Calculated properties

optB88-vdW//rev-vdW-DF2 run on HF adsorbed on Al/Ir-terminated IrAl(110) (remark: the same calculation in rev-vdW-DF2 missed its lab check on binding energies) finished: Gibbs free energy change on adsorption (harmonic) at 200 °C and 10 Pa = 0.70 eV, Gibbs free energy change on adsorption (harmonic) at 300 °C and 10 Pa = 0.90 eV, Gibbs free energy change on adsorption (harmonic) at 400 °C and 10 Pa = 1.10 eV
r2SCAN+rVV10 run on CoSi2/Al0.67Sc0.33N/CoSi2 stack in short circuit ((0001)-oriented wurtzite film, Si-terminated (111) electrodes), 8 cation planes thick, ordered alloy with zigzag chains of the rarer cation, fluorite-type CoSi2 strained to fit the film, abrupt single-domain model, polarized from bottom to top, with one N moved from the film's outermost layer into the electrode at the top interface, one per 83 Å², neutral cell (remark: not checked against measurements; an electrode reconstructed) finished: N transfer energy from the film into the electrode = 4.63 eV, ΔN_e (Bader, defect to bottom electrode's own atoms) = -0.13, Bader electron transfer ΔN (defect → top-electrode atoms) = -1.35, Bader charge of the moved N = -2.18 e, depth of the moved N past the electrode's first metal plane = 2.61 Å
r2SCAN+rVV10 run on β-Si3N4(0001) surface with 6.0 NH2 and 6.0 NH groups per nm², N atom (in AlCl2H5HfN3; bonded to H, Al and Hf; donating an H bond to N) of the adsorbed product of the step Hf-N-H* + AlCl3 → Hf-N-AlCl2* + HCl (earlier: HfCl4 binds at N-H and loses Cl as HCl, then NH3 replaces the grafted group's Cl with NH2, releasing HCl (three times)), adsorbate coverage of 0.67 per nm² (remark: the product may have lower forms) finished: nitrogen–hydrogen bond length = 1.01 Å, nitrogen–aluminum bond length = 1.81 Å, nitrogen–hafnium bond length = 2.01 Å, H-bond distance between its own H and the accepting N atom = 2.15 Å, vertical position with respect to the top non-H surface atom prior to adsorption = 1.3 Å
ωB97M-V//PBE0-D3(BJ) run on the gas-phase reaction InCl2(NiPr2) → InHCl2 + iPrN=CMe2 (remark: not checked against measurements) finished: single-step barrier height in enthalpy at 298 K = 136.6 kJ mol⁻¹, Gibbs activation energy of the one-step reaction at 298 K and 1 bar = 141 kJ mol⁻¹, Gibbs activation energy of the one-step reaction at 500 K and 1 bar = 142 kJ mol⁻¹, Gibbs activation energy of the one-step reaction at 700 K and 1 bar = 143 kJ mol⁻¹
GGA-PBEsol run on interstitial F in a stack of orthorhombic Hf0.5Zr0.5O2 between W(001) electrodes with 6.0 more O per nm², 2.5 Å from the outermost electrode layer at interface 1, areal density 7.5×10¹³ cm⁻² (remark: one site in one model; the defect moves or rebonds away from this site) finished: change in the electrode's Bader electron count caused by the defect = -0.52, net Bader charge of the F atom = -0.77 e
PBEsol on HSE06 geometries run on 4H-SiC [No. 186], complex formed by a silicon vacancy defect and nitrogen replacing carbon, 4H polytype, charge -1, spin 1, on the hexagonal site of C and the quasi-cubic site of Si, about Cs symmetry, nucleus: C with 3 Si at 1.82 to 1.84 Å, with the most spin, mean of 2 alike finished: carbon-13 contact hyperfine coupling = 46.4 MHz, dipolar ¹³C hyperfine coupling constant T (A∥ = a_iso + 2T) = 21.1 MHz, site spin magnetisation (Voronoi-cell integration) = 0.495 electrons
harmonic transition-state theory on RPBE//rev-vdW-DF2 run on Ru(cyclo[C(CH2CH2)CHCHCHCHCH])(chd)* → Ru(chd)* + cyclo[C(CH2CH2)CHCHCHCHCH]* on Ru(10-15), chd: 1,3-cyclohexadiene (remark: a bond is so stretched that an adsorbate may be little more than its pieces; no saddle, and the path may rise further) finished: 200 °C forward rate constant, log10(k/s⁻¹) = 12.6, 300 °C forward rate constant, log10(k/s⁻¹) = 12.6, 400 °C forward rate constant, log10(k/s⁻¹) = 12.5
r2SCAN with semicore states run on amorphous In-Ga-Zn oxide (In:Ga:Zn = 3:1:2), O atom (bonded to 2 In and 1 Ga at 1.85 to 2.11 Å), defect-free, quenched sample 3 (remark: such values missed their lab check; a learned potential made the glass) finished: ¹⁷O NMR quadrupolar coupling parameter C_Q = 5.09 MHz
binary-encounter-Bethe (BEB) theory on Hartree-Fock orbitals with an ωB97M-V threshold run on gaseous AsH2Ph, name: phenylarsine (remark: not checked against measurements) finished: total ionization cross section at an incident electron energy of 70 eV = 17.1 Å², total ionization cross section at an incident electron energy of 100 eV = 16.3 Å², total ionization cross section at an incident electron energy of 200 eV = 12.7 Å², total ionization cross section at an incident electron energy of 500 eV = 7.30 Å², total ionization cross section at an incident electron energy of 1000 eV = 4.40 Å²
PBE0-D3(BJ) run on the gas-phase reaction La(vinyl)Cl2 → LaCl2 + vinyl (remark: not checked against measurements) finished: bond dissociation enthalpy, ΔH_298 = 327.7 kJ mol⁻¹, reaction entropy at a temperature of 298 K and a pressure of 1 bar = 163 J/(mol K)
r²SCAN run on an O vacancy in amorphous In-Ga-Zn oxide (In:Ga:Zn = 4:1:1) (remark: a learned potential made the glass; not checked against measurements; the RPA puts such levels lower in energy; some of its traps are shallow in r2SCAN, and may ionise in a larger cell) finished: sample-to-sample standard deviation of the +2/0 charge-state transition level, between the ground-state sites of each charge = 0.14 eV
r²SCAN run on Lu-doped layered hexagonal AlN (16.7% of cation sites, layers held flat), lattice-matched in plane to wurtzite (0001), biaxially strained by +3%, one SQS supercell (Al40Lu8N48) (remark: not checked against measurements) finished: unit-cell edge length a = 3.308 Å, c-axis length = 4.423 Å
HSE run on B-site Al substitutional in a freestanding hexagonal BN sheet finished: favoured charge state q for E_F in the middle of the gap = 0.00 e, most positive stable charge state = 0.00 e, most negative stable charge state = -1 e
optB88-vdW//rev-vdW-DF2 run on adsorbate cyclo[CH2CH2CH2CH2CH2] on a HfN(100) slab with Hf and N both in the terminating layer (remark: the same calculation in rev-vdW-DF2 missed its lab check; the program warned about an electronic state) finished: adsorption energy E_ads (negative = bound) = -0.60 eV, formation energy (reference species: CH4(g), H2(g)) = 2.88 eV
PBEsol on r2SCAN+rVV10 geometries run on isolated slab with 6 metal-atom layers built from bulk P21/c Hf0.5Zr0.5O2 in the (001) orientation, Hf/Zr alternating plane by plane, after adsorption of 4 H2O per side per 27 Å² cell (remark: the same calculation in r2SCAN+rVV10 missed its lab check) finished: surface energy σ (mean of both faces, relative to the crystal and free H2O at 0 K) = -0.99 J m-2, total-energy change on adsorption per H2O added to the pristine slab (negative if stabilizing) = -1.082 eV
B2GP-PLYP-D3(BJ)//ωB97X-D3(BJ) run on bond scission in a free SnF3(OH) molecule to form SnF3 and OH (remark: not checked against measurements) finished: D_0 = 3.62 eV
DFT-LDA run on tetragonal (P42/nmc) HfO2 with Y on 6.25% of the cation sites and compensating vacancies on 1.56% of the O sites, stress-free, one quasi-random Hf30Y2O63 cell (remark: not checked against measurements) finished: calculated E_gap (counting any defect levels) = 4.30 eV
DLPNO-CCSD(T)/CBS//B3LYP-D4 plus ωB97M-V/SMD solvation run on aqueous Si-O scission with NH3 as the etching species (SiF3-OSiH3 cluster for SiO2), 3 extra explicit H2O, [etchant] = 1 M, associative alternative to the lowest pathway found (remark: this method missed its lab check; rough, as a constrained structure stands in for a saddle) finished: ΔG‡ at 25 °C (maximum rise in G from the reactants or any prior minimum) = 74.0 kJ mol⁻¹
HSE run on YAG (Y3Al5O12) [Ia-3d], Ta on Al's site, on the 16a site with 6 O neighbours at a mean 1.92 Å (remark: spin-orbit coupling matters here, and is left out; less sure for a partly filled d or f shell; the host's gap may be too narrow) finished: E(+2/+1) - E_VBM = 4.63 eV, E_CBM - E(+2/+1) = 1.66 eV, E(+1/0) - E_VBM = 5.54 eV, E_CBM - E(+1/0) = 0.76 eV, E(0/-1) - E_VBM = 5.83 eV, E_CBM - E(0/-1) = 0.46 eV
PBEsol on r2SCAN+rVV10 geometries run on isolated slab with 5 metal-atom layers built from bulk P21/c ZrO2 in the (-111) orientation, 44 Å² surface cell, 2 H2O added to each of the top and bottom faces (remark: not checked against measurements) finished: energy above the monoclinic bulk (space group P21/c), with H2O referenced to the free molecule at 0 K = 46.6 meV per cation
r2SCAN+rVV10 run on Si-substituted Pca2₁ ZrO2, 6.25% of cation sites, film orientation (111), -1% biaxial strain, Zr30Si2O64 simulation cell, one quasi-random structure (remark: not checked against measurements) finished: calculated E_gap (counting any defect levels) = 4.32 eV
PBEsol ΔSCF on r2SCAN+rVV10 geometries run on adsorbate-free Co(0001), surface Co atom (bonded to 9 Co, and to Mo of the adsorbate; level with the adsorbate-free surface's top heavy atom) beside reacted MoO2Cl2 (split into ClMoO2 (on Co) and Cl (on Co)), adsorbate coverage of 1.19 per nm² (remark: its lab check passed, but had no case like this; its calibration, in a metal, may not carry over; other products may be lower; about the mean of a spin-split line) finished: binding energy of the Co 2p3/2 photoemission line (zero at the Fermi level, calibrated using one measured line) = 778.44 eV
transition-state theory with Eckart tunneling on r2SCAN-D4//ωB97X-D3(BJ) run on gas-phase oxidative addition MoCp2 + SiH2Cl2 → MoH(SiHCl2)Cp2 (remark: the same calculation in ωB97M-V missed its lab check on rates; needs a change of spin, so may be far slower; may be far slower at low pressure) finished: log10 k_HPL (triplet pathway, T = 100 °C, k in cm³/molecule/s) = -14.9, log10 k_HPL (triplet pathway, T = 200 °C, k in cm³/molecule/s) = -14.9, log10 k_HPL (triplet pathway, T = 300 °C, k in cm³/molecule/s) = -14.9, log10 k_HPL (triplet pathway, T = 400 °C, k in cm³/molecule/s) = -14.9
LAK run on oxygen vacancy in a stack of a-HfO2 between two Ti3AlC(001) electrodes, interface #1, 9.2 Å from the electrode's outermost atomic layer, in amorphous HfO2, CN = 4 (Hf), 7.2×10¹³/cm² (remark: one site in one model; not checked against measurements) finished: formation energy with E_F at the electrode Fermi level, relative to O2 molecules = 6.60 eV, oxygen scavenging energy of this site, with the O ending as an interstitial in the electrode interior (negative = favorable) = 2.53 eV, scavenging energy for moving this site's O into an existing C vacancy in the electrode (negative = favourable) = 1.14 eV, interface segregation energy of O from this site, nearer interface (negative if favourable) = 1.89 eV
transition-state theory on r2SCAN on r2SCAN+rVV10 geometries run on HfO2 in the amorphous state, one Ne atom (remark: not checked against measurements; a learned potential made the glass; uncertain by an order of magnitude or more; a real film may be far more permeable; in some cells the gas only turns or shifts at the saddle, or a lower path may be missing) finished: log10 of the permeability coefficient in mol/(m·s·Pa) at infinite dilution and 25 °C, median over 5 simulation cells = -66.3, log10 of the permeability coefficient in mol/(m·s·Pa) at infinite dilution and 200 °C, median over 5 simulation cells = -47.0, log10 of the permeability coefficient in mol/(m·s·Pa) at infinite dilution and 400 °C, median over 5 simulation cells = -37.1
rev-vdW-DF2 run on Mo(N(CH3)2)4(NH3) adsorbed on Mo/N-terminated β-Mo2N(001) (remark: some starts fell apart, so it may be short-lived) finished: nearest-neighbor distance from adsorbate Mo to surface Mo = 2.91 Å, shortest adsorbate-to-substrate N–Mo bond distance = 2.17 Å, maximum Mo-N bond length within the adsorbate = 2.55 Å, maximum C-N bond length within the adsorbate = 1.48 Å
rev-vdW-DF2 run on Zn_Sn point defect in suspended monolayer 1T-SnS2 (remark: one charge is never the lowest in HSE06 (negative U); such values missed their lab check) finished: E(0/-1) - E_VBM = 1.41 eV, E_CBM - E(0/-1) = 0.07 eV, vacuum-referenced (0/-1) charge transition level = -5.53 eV, E(-1/-2) - E_VBM = 1.56 eV, E_CBM - E(-1/-2) = -0.08 eV, vacuum-referenced (-1/-2) charge transition level = -5.39 eV
optB88-vdW//rev-vdW-DF2 run on SiI3 adsorbed on Si-terminated ZrSi2(021) (axes c < a < b) (remark: the same calculation in rev-vdW-DF2 missed its lab check; some starts fell apart, so it may be short-lived) finished: E_f [HI(g)/SiH4(g)/H2(g) reference] = -3.62 eV
GGA-PBEsol run on antimony cluster containing 2 atoms on alpha-cristobalite SiO2(101), single silanol density 4.9 per nm², lowest-energy isomer identified, without surface reaction (remark: the same calculation in r2SCAN+rVV10 missed its lab check) finished: energy per atom to break the cluster up completely into isolated adatoms on the surface = 1.79 eV, single-atom removal energy, referenced to an isolated adatom on the surface = 3.58 eV, E_b = (E_slab + n E_atom − E_cluster/slab)/n = 1.83 eV
scalar-relativistic r2SCAN run on an isolated pair of neutral S and Sb atoms, lowest electronic state found, relative to the separate atoms (remark: not checked against measurements) finished: interatomic potential energy U(r) at r = 0.25 Å = 8598.2 eV, interatomic potential energy U(r) at r = 0.3 Å = 5743.3 eV, interatomic potential energy U(r) at r = 0.35 Å = 3940.1 eV, interatomic potential energy U(r) at r = 0.4 Å = 2765.0 eV, interatomic potential energy U(r) at r = 0.45 Å = 2002.7 eV, interatomic potential energy U(r) at r = 0.5 Å = 1493.5 eV
ωB97M-V//PBE0-D3(BJ) run on the gas-phase reaction InMe2(CH2Ph) → InMe2 + CH2Ph (remark: not checked against measurements) finished: bond dissociation enthalpy, ΔH_298 = 220.2 kJ mol⁻¹, Δ_rG (298 K, 1 bar) = 167 kJ mol⁻¹, Δ_rG (500 K, 1 bar) = 128 kJ mol⁻¹, Δ_rG (700 K, 1 bar) = 88 kJ mol⁻¹
r²SCAN run on amorphous In-Zn mixed oxide with a molar In-to-Zn ratio of 1:1, O atom (bonded to 2 In and 2 Zn; 3.62 Å from the defect) at an O vacancy holding two H (charge +2; as one H on metal and a hydroxyl; the missing O was bonded to 4 In; nearest metals In at 1.9 Å, In at 2.2 Å, In at 2.3 Å, In at 2.3 Å and Zn at 3.5 Å) (remark: such values missed their lab check; a learned potential made the glass) finished: ¹⁷O NMR quadrupolar coupling parameter C_Q = -4.50 MHz, asymmetry parameter η of the electric field gradient tensor = 0.66